Crystal & Space group & Method & Result \\
\hline
orthorhombic Tl₂RbHCl₄ & #42 & r²SCAN+rVV10 & c-axis hole mass mh,c 0.37 m_0; m*h,a 0.39 m_0; hole effective mass along the b axis 2.2 m_0 \\
CsAu3Se2 & P-3m1 & r²SCAN+rVV10 & effective mass of holes in the a–b plane 0.47 m_0; c-axis hole mass mh,c 1.1 m_0 \\
trigonal FeRaLiF₆ & #149 & r²SCAN+U & effective mass of holes in the a–b plane 10 m_0; c-axis hole mass mh,c 9.8 m_0 \\
triclinic C₂₈H₂₈CuN₂O₈ & #2 & r²SCAN+rVV10 & hole effective mass along the b axis 1.4 m_0; valence-band hole effective mass at an angle of 2° to a 30 m_0 \\
orthorhombic LaSbTe & #62 & r²SCAN+rVV10 & hole effective mass along the b axis 0.26 m_0; m*h,a 0.33 m_0; c-axis hole mass mh,c 1.1 m_0 \\
rhombohedral NaCmPo₂ & #166 & r²SCAN+rVV10 & effective mass of holes in the a–b plane 0.44 m_0; c-axis hole mass mh,c 2.1 m_0 \\
monoclinic AuPdF₆ & #14 & r²SCAN & m*h,a 0.76 m_0; hole effective mass along the b axis 2.5 m_0 \\
tetragonal AlKTe₂ & #140 & r²SCAN+rVV10 & effective mass of holes in the a–b plane 0.58 m_0; c-axis hole mass mh,c 1.0 m_0 \\
triclinic MoZnLa₂O₆ & #2 & r²SCAN+U & effective hole mass 7° away from the [011̄] direction 3.3 m_0; hole mass 21° off the bc-plane normal 8.9 m_0; effective hole mass 3° away from the [111] direction 30 m_0 \\
orthorhombic ScSbO₄ & #65 & r²SCAN & m*h,a 1.6 m_0; hole effective mass along the b axis 1.8 m_0; c-axis hole mass mh,c 2.1 m_0 \\
triclinic V₃CoO₈ & #1 & r²SCAN+U & effective hole mass at 3 degrees from the direction perpendicular to the a–c plane 3.1 m_0; valence-band hole effective mass at an angle of 3° to a 4.8 m_0 \\
monoclinic PdBa₂Cl₆ & #14 & r²SCAN+rVV10 & c-axis hole mass mh,c 2.2 m_0; hole effective mass along the b axis 5.2 m_0 \\
orthorhombic BiLa₃Te₆ & #36 & r²SCAN+rVV10 & m*h,a 0.24 m_0; c-axis hole mass mh,c 1.1 m_0; hole effective mass along the b axis 25 m_0 \\
trigonal FeMnRb₂H₆ & #164 & r²SCAN & effective mass of holes in the a–b plane 23 m_0; c-axis hole mass mh,c 3.9 m_0 \\
orthorhombic SnFeNiO₄ & #74 & r²SCAN+U & hole effective mass along the b axis 6.8 m_0; m*h,a 15 m_0; c-axis hole mass mh,c 22 m_0 \\
Na3HoBr6 & R3 & r²SCAN+rVV10 & effective mass of holes in the a–b plane 6.2 m_0; c-axis hole mass mh,c 2.6 m_0 \\
orthorhombic MnCaSrTe₃ & #63 & r²SCAN+rVV10 & hole effective mass along the b axis 1.7 m_0; c-axis hole mass mh,c 1.9 m_0; m*h,a 5.9 m_0 \\
rhombohedral SnIn₂Br₆ & #146 & r²SCAN+rVV10 & effective mass of holes in the a–b plane 5.2 m_0; c-axis hole mass mh,c 1.1 m_0 \\
rhombohedral MnLa₂CaO₆ & #148 & r²SCAN+U & effective mass of holes in the a–b plane 2.4 m_0; c-axis hole mass mh,c 2.2 m_0 \\
triclinic AgP₁₀ & #2 & r²SCAN+rVV10 & effective hole mass at 19 degrees from the direction perpendicular to the a–c plane 0.74 m_0; effective hole mass 4° away from the [101̄] direction 1.9 m_0; effective hole mass 30° away from the [110] direction 17 m_0 \\
monoclinic CdBiO₂At & #11 & r²SCAN+rVV10 & hole effective mass along the b axis 0.46 m_0; c-axis hole mass mh,c 2.0 m_0; mh* (⊥ bc plane) 42 m_0 \\
triclinic Cu₅Na₂Si₄O₁₄ & #2 & r²SCAN & hole effective mass mh* at 42° from the (001) normal 13 m_0; hole mass 24° off the bc-plane normal 39 m_0 \\
Li2CaNpCl8 & P-1 & r²SCAN+rVV10 & effective hole mass along a direction 12 degrees from the crystallographic b axis 16 m_0; hole effective mass mh* at 14° from the (001) normal 34 m_0 \\
monoclinic Ba₂NbO₉P₂F & #4 & r²SCAN & effective hole mass 7° away from the [101] direction 5.4 m_0; hole effective mass along the b axis 8.5 m_0; effective hole mass 6° away from the [101̄] direction 16 m_0 \\